DFT results

HSEsol run on (110)-oriented Ti4MoBi surface (C2/m), 12.9 Å thick layer (remark: doubtful: it includes the strain energy of another functional's geometry) finished: surface energy σ = 1.94 J/m²
MACE-MPA-0 (machine-learned potential) run on (101)-oriented Sr2YCu3O6 surface (P4/mmm), 10.7 Å thick layer finished: surface energy σ = 0.79 J/m²
CHGNet 0.3.0 (machine-learned potential) run on (010)-oriented YSeO3F surface (P21/m), 7.0 Å thick layer finished: surface energy σ = 0.27 J/m²
HSE06 hybrid DFT run on (10-10)-oriented LiYCu2P2 surface (P-3m1), 10.2 Å thick layer (remark: doubtful: it includes the strain energy of another functional's geometry) finished: surface energy σ = 1.53 J/m²
DFT (PBEsol) run on (010)-oriented MnFeB2 surface (Amm2), 7.2 Å thick layer finished: surface energy σ = 3.71 J/m²
PET-OMat-S (machine-learned potential) run on CoSn4 (Ccce), (010) surface, 5.7 Å film finished: surface energy σ = 0.41 J/m²
DFT (PBEsol) run on In2BiO5 (C2/c), (110) surface, 10.0 Å film (remark: doubtful: the cells may differ in a second way, such as a distortion that only some of them made, so their differences needn't come from the stated change) finished: surface energy σ = 1.06 J/m²
HISS run on (11-20)-oriented InBiO2 surface (R-3m), 8.4 Å thick layer (remark: doubtful: it includes the strain energy of another functional's geometry) finished: surface energy σ = 0.92 J/m²
r2SCAN meta-GGA run on (110)-oriented Y4ScAg5 surface (P4/mmm), 9.9 Å thick layer finished: surface energy σ = 1.10 J/m²
HSE06 hybrid DFT run on Ta4WRu (P4/mmm), (110) surface, 9.0 Å film (remark: doubtful: it includes the strain energy of another functional's geometry) finished: surface energy σ = 3.04 J/m²
DFT-LDA run on (100)-oriented RhPd2Cu5 surface (I4/mmm), 5.7 Å thick layer (remark: doubtful: it includes the strain energy of another functional's geometry) finished: surface energy σ = 2.31 J/m²
rSCAN run on (001)-oriented RuAsTe surface (P21/c), 8.8 Å thick layer (remark: doubtful: it includes the strain energy of another functional's geometry) finished: surface energy σ = 1.09 J/m²
DFT-LDA run on (110)-oriented L10 CoNi surface (P4/mmm), 3.4 Å thick layer (remark: doubtful: it includes the strain energy of another functional's geometry) finished: surface energy σ = 2.92 J/m²
r²SCAN+rVV10+SOC run on (010)-oriented Pb4SnS2Se3 surface (Cm), 4.2 Å thick layer (remark: doubtful: it includes the strain energy of another functional's geometry) finished: surface energy σ = 0.29 J/m²
HSE06 hybrid DFT run on (001)-oriented CuCo2As2O8 surface (P-1), 6.2 Å thick layer finished: surface energy σ = 0.30 J/m²
HSE06 hybrid DFT run on (010)-oriented TiTaMo4 surface (Cmmm), 14.3 Å thick layer (remark: doubtful: it includes the strain energy of another functional's geometry) finished: surface energy σ = 4.36 J/m²
HISS+SOC run on (110)-oriented Sc2FeAg surface (P4/mmm), 6.6 Å thick layer (remark: doubtful: it includes the strain energy of another functional's geometry) finished: surface energy σ = 1.84 J/m²
DFT-LDA run on RbBeCl3 (Cmc21), (010) surface, 6.9 Å film (remark: doubtful: it includes the strain energy of another functional's geometry) finished: surface energy σ = 0.23 J/m²
r2SCAN meta-GGA run on (10-10)-oriented La3AuAl3Si2 surface (P-62m), 18.7 Å thick layer finished: surface energy σ = 0.91 J/m²
PET-OMat-S (machine-learned potential) run on (11-20)-oriented ScCuIn surface (P63/mmc), 4.5 Å thick layer finished: surface energy σ = 1.15 J/m²
r2SCAN meta-GGA run on (11-20)-oriented YInSe3 surface (R3c), 10.6 Å thick layer (remark: doubtful: it includes the strain energy of another functional's geometry) finished: surface energy σ = 0.49 J/m²
r2SCAN meta-GGA run on (100)-oriented Au2Ag8In surface (C2/m), 14.2 Å thick layer finished: surface energy σ = 1.11 J/m²
r2SCAN meta-GGA run on (010)-oriented Ga5AlP4As2 surface (Cm), 17.5 Å thick layer finished: surface energy σ = 0.79 J/m²
HSE06 hybrid DFT run on (10-10)-oriented BaNiGa2 surface (R-3m), 3.6 Å thick layer (remark: doubtful: it includes the strain energy of another functional's geometry) finished: surface energy σ = 0.97 J/m²